DFT results

With r2SCAN, we obtain for Ba2VS3F2 (Pnma) a 2p orbital population per F atom (occupied states) of 5.7 and a band center ε_2p − E_VBM of occupied F states of -4.60 eV.
With r2SCAN+rVV10, we obtain for KAgSiAs2 (Cmme) a 3p orbital population per K atom (occupied states) of 6.0, a band center ε_3p − E_VBM of occupied K states of -15.19 eV, a 4d orbital population per Ag atom (occupied states) of 9.8, a band center ε_4d − E_VBM of occupied Ag states of -4.46 eV, a 3p orbital population per Si atom (occupied states) of 2.4 and a 4s orbital population per As atom (occupied states) of 1.7.
With r2SCAN, we obtain for TiNb5C6 (C2/m) a 3d orbital population per Ti atom (occupied states) of 2.7, an occupied Ti 3d band centre relative to E_F of -3.81 eV, a 4d orbital population per Nb atom (occupied states) of 3.9, a 2p orbital population per C atom (occupied states) of 3.3 and an occupied C 2p band centre relative to E_F of -4.35 eV.
Calculations on CdSb2F12 (P-1) with r2SCAN+rVV10 yield a 4d orbital population per Cd atom (occupied states) of 10, a band center ε_4d − E_VBM of occupied Cd states of -4.40 eV, a 5s orbital population per Sb atom (occupied states) of 0.6, a band center ε_5s − E_VBM of occupied Sb states of -6.80 eV, a 5p orbital population per Sb atom (occupied states) of 0.8 and a band center ε_5p − E_VBM of occupied Sb states of -3.36 eV.
With r2SCAN, we obtain for BaNb(PO4)2 (C2/m) a 5p orbital population per Ba atom (occupied states) of 6.0, a band center ε_5p − E_VBM of occupied Ba states of -13.15 eV, a 4d orbital population per Nb atom (occupied states) of 2.8, a band center ε_4d − E_VBM of occupied Nb states of -5.16 eV, a 3p orbital population per P atom (occupied states) of 1.0 and a band center ε_3p − E_VBM of occupied P states of -7.91 eV.
With r2SCAN, we obtain for WRh5Ga4 (P4/mmm) a 4p orbital population per Ga atom (occupied states) of 2.1 and an occupied Ga 4p band centre relative to E_F of -4.76 eV.
With r2SCAN, we obtain for ScNi4Sn6 (I-42m) a 5p orbital population per Sn atom (occupied states) of 2.8 and an occupied Sn 5p band centre relative to E_F of -3.87 eV.
With r2SCAN+rVV10, we obtain for C26H32N8O6S2 (P-1) a 2p orbital population per C atom (occupied states) of 2.7, a band center ε_2p − E_VBM of occupied C states of -5.47 eV, a 1s orbital population per H atom (occupied states) of 0.6, a band center ε_1s − E_VBM of occupied H states of -6.24 eV, a 2p orbital population per O atom (occupied states) of 4.7 and a band center ε_2p − E_VBM of occupied O states of -4.22 eV.
Calculations on La3Mg3IrIn2 (P-62m) with r2SCAN yield a 5d orbital population per La atom (occupied states) of 2.3, an occupied La 5d band centre relative to E_F of -1.64 eV, a 4f orbital population per La atom (occupied states) of 0.2, an occupied La 4f band centre relative to E_F of -1.40 eV, a 5d orbital population per Ir atom (occupied states) of 8.2 and an occupied Ir 5d band centre relative to E_F of -2.44 eV.
With r2SCAN, we obtain for Y3Pd5 (P-62m) a 4d orbital population per Y atom (occupied states) of 1.9, an occupied Y 4d band centre relative to E_F of -2.76 eV, a 4d orbital population per Pd atom (occupied states) of 9.3 and an occupied Pd 4d band centre relative to E_F of -3.28 eV.
With r2SCAN+U, we obtain for La2CuIrO6 (C2/m) a 5d orbital population per Ir atom (occupied states) of 6.6, a band center ε_5d − E_VBM of occupied Ir states of -3.44 eV, a 2p orbital population per O atom (occupied states) of 4.9 and a band center ε_2p − E_VBM of occupied O states of -3.71 eV.
Calculations on TlSrInTe3 (Cmcm) with r2SCAN+rVV10 yield a 6s orbital population per Tl atom (occupied states) of 1.9, a band center ε_6s − E_VBM of occupied Tl states of -4.60 eV, a 6p orbital population per Tl atom (occupied states) of 1.0, a 5s orbital population per In atom (occupied states) of 1.1, a band center ε_5s − E_VBM of occupied In states of -5.82 eV and a 5p orbital population per In atom (occupied states) of 1.9.
With r2SCAN+rVV10, we obtain for PdPtSe4 (C2/m) a 4d orbital population per Pd atom (occupied states) of 8.8, an occupied Pd 4d band centre relative to E_F of -4.09 eV, a 5d orbital population per Pt atom (occupied states) of 8.4, an occupied Pt 5d band centre relative to E_F of -4.36 eV, a 4p orbital population per Se atom (occupied states) of 4.3 and an occupied Se 4p band centre relative to E_F of -3.78 eV.
Calculations on WRh2Pt2 (C2/m) with r2SCAN yield a 5d orbital population per W atom (occupied states) of 4.8, an occupied W 5d band centre relative to E_F of -3.35 eV, a 4d orbital population per Rh atom (occupied states) of 8.2, an occupied Rh 4d band centre relative to E_F of -2.95 eV, a 5d orbital population per Pt atom (occupied states) of 8.8 and an occupied Pt 5d band centre relative to E_F of -4.00 eV.
Calculations on KEuW2O8 (C2/c) with r2SCAN yield a 3p orbital population per K atom (occupied states) of 6.0, a band center ε_3p − E_VBM of occupied K states of -11.31 eV, a 5d orbital population per Eu atom (occupied states) of 1.1, a band center ε_5d − E_VBM of occupied Eu states of -2.91 eV, a 4f orbital population per Eu atom (occupied states) of 6.1 and a band center ε_4f − E_VBM of occupied Eu states of -0.82 eV.
Calculations on C24H16Au2N8Pt (P-1) with r2SCAN+rVV10 yield a 2p orbital population per N atom (occupied states) of 3.5, a band center ε_2p − E_VBM of occupied N states of -3.95 eV, a 1s orbital population per H atom (occupied states) of 0.7 and a band center ε_1s − E_VBM of occupied H states of -6.18 eV.
With r2SCAN, we obtain for RuIr5Ga4 (P4/mmm) a 4d orbital population per Ru atom (occupied states) of 7.1, an occupied Ru 4d band centre relative to E_F of -3.19 eV, a 5d orbital population per Ir atom (occupied states) of 8.0, an occupied Ir 5d band centre relative to E_F of -3.18 eV, a 4s orbital population per Ga atom (occupied states) of 1.0 and an occupied Ga 4s band centre relative to E_F of -8.29 eV.
Calculations on CsRb2TiF7 (P4/mbm) with r2SCAN yield a 5p orbital population per Cs atom (occupied states) of 5.9, a band center ε_5p − E_VBM of occupied Cs states of -5.72 eV, a 4p orbital population per Rb atom (occupied states) of 6.0, a band center ε_4p − E_VBM of occupied Rb states of -8.20 eV, a 3d orbital population per Ti atom (occupied states) of 1.8 and a band center ε_3d − E_VBM of occupied Ti states of -4.42 eV.
With r2SCAN, we obtain for YRhIrGe2 (I-4m2) a 4s orbital population per Ge atom (occupied states) of 1.3, an occupied Ge 4s band centre relative to E_F of -10.00 eV, a 4p orbital population per Ge atom (occupied states) of 2.9 and an occupied Ge 4p band centre relative to E_F of -4.35 eV.
Calculations on BaCaV2O7 (Pnma) with r2SCAN yield a 5p orbital population per Ba atom (occupied states) of 6.0, a band center ε_5p − E_VBM of occupied Ba states of -9.85 eV, a 3d orbital population per V atom (occupied states) of 3.0, a band center ε_3d − E_VBM of occupied V states of -2.88 eV, a 2p orbital population per O atom (occupied states) of 4.9 and a band center ε_2p − E_VBM of occupied O states of -1.83 eV.
With r2SCAN+rVV10, we obtain for RbBaSbSe4 (P21/m) a 4p orbital population per Rb atom (occupied states) of 6.0, a band center ε_4p − E_VBM of occupied Rb states of -10.42 eV, a 5p orbital population per Ba atom (occupied states) of 6.0, a band center ε_5p − E_VBM of occupied Ba states of -12.27 eV, a 5s orbital population per Sb atom (occupied states) of 1.4 and a band center ε_5s − E_VBM of occupied Sb states of -10.29 eV.
Calculations on CsPb(CO3)F (P-6m2) with r2SCAN yield a 5p orbital population per Cs atom (occupied states) of 5.9, a band center ε_5p − E_VBM of occupied Cs states of -6.53 eV, a 6s orbital population per Pb atom (occupied states) of 1.9, a band center ε_6s − E_VBM of occupied Pb states of -5.53 eV, a 6p orbital population per Pb atom (occupied states) of 0.8 and a band center ε_6p − E_VBM of occupied Pb states of -3.52 eV.
Calculations on PrPdIn2 (I4mm) with r2SCAN yield a 5d orbital population per Pr atom (occupied states) of 2.2, an occupied Pr 5d band centre relative to E_F of -2.12 eV, a 4d orbital population per Pd atom (occupied states) of 9.3, an occupied Pd 4d band centre relative to E_F of -3.08 eV, a 5s orbital population per In atom (occupied states) of 1.1 and an occupied In 5s band centre relative to E_F of -5.64 eV.
With r2SCAN+rVV10, we obtain for RbTlHgCl6 (P312) a 4p orbital population per Rb atom (occupied states) of 6.0, a band center ε_4p − E_VBM of occupied Rb states of -8.51 eV, a 6s orbital population per Tl atom (occupied states) of 1.0, a band center ε_6s − E_VBM of occupied Tl states of -5.87 eV, a 6p orbital population per Tl atom (occupied states) of 1.3 and a 5d orbital population per Hg atom (occupied states) of 10.
With r2SCAN, we obtain for Ca2NiCuSn4 (Amm2) a 5p orbital population per Sn atom (occupied states) of 3.2 and an occupied Sn 5p band centre relative to E_F of -2.86 eV.
With r2SCAN+rVV10, we obtain for Rb3Ta2NCl10 (I4/mmm) a 3p orbital population per Cl atom (occupied states) of 5.5 and a band center ε_3p − E_VBM of occupied Cl states of -1.60 eV.
Calculations on Ir3ZnIn2 (P4/mmm) with r2SCAN yield a 5d orbital population per Ir atom (occupied states) of 8.3, an occupied Ir 5d band centre relative to E_F of -2.66 eV, a 3d orbital population per Zn atom (occupied states) of 10, an occupied Zn 3d band centre relative to E_F of -7.14 eV, a 5s orbital population per In atom (occupied states) of 1.0 and an occupied In 5s band centre relative to E_F of -7.30 eV.
Calculations on C35H30BrFN4O4 (P1) with r2SCAN+rVV10 yield a 2p orbital population per N atom (occupied states) of 3.3, a band center ε_2p − E_VBM of occupied N states of -5.31 eV, a 4p orbital population per Br atom (occupied states) of 5.0, a band center ε_4p − E_VBM of occupied Br states of -2.49 eV, a 2p orbital population per F atom (occupied states) of 5.3 and a band center ε_2p − E_VBM of occupied F states of -6.11 eV.
Calculations on La2ScIr4Ge3 (P-4m2) with r2SCAN yield a 5d orbital population per Ir atom (occupied states) of 8.1, an occupied Ir 5d band centre relative to E_F of -2.88 eV, a 4s orbital population per Ge atom (occupied states) of 1.4, an occupied Ge 4s band centre relative to E_F of -9.46 eV, a 4p orbital population per Ge atom (occupied states) of 2.9 and an occupied Ge 4p band centre relative to E_F of -3.84 eV.
Calculations on MgMnV4O12 (C2) with r2SCAN+U yield a 3d orbital population per Mn atom (occupied states) of 5.1, a band center ε_3d − E_VBM of occupied Mn states of -2.25 eV, a 3d orbital population per V atom (occupied states) of 2.9, a band center ε_3d − E_VBM of occupied V states of -4.43 eV, a 2p orbital population per O atom (occupied states) of 4.8 and a band center ε_2p − E_VBM of occupied O states of -3.46 eV.
Calculations on PdGa3Sn (P21/m) with r2SCAN yield a 5s orbital population per Sn atom (occupied states) of 1.5, an occupied Sn 5s band centre relative to E_F of -6.66 eV, a 5p orbital population per Sn atom (occupied states) of 2.2 and an occupied Sn 5p band centre relative to E_F of -3.46 eV.
With r2SCAN, we obtain for NbRhB3 (Cmcm) a 4d orbital population per Nb atom (occupied states) of 4.1, an occupied Nb 4d band centre relative to E_F of -4.48 eV, a 4d orbital population per Rh atom (occupied states) of 8.1, an occupied Rh 4d band centre relative to E_F of -3.79 eV, a 2p orbital population per B atom (occupied states) of 2.5 and an occupied B 2p band centre relative to E_F of -5.97 eV.